{"formula": "Ag2MgSe3SnTe", "sg": "Cm", "xc": "DFT-r2SCAN", "mean distance d_avg of the 4 nearest atoms from the Ag site [Å]": 2.682}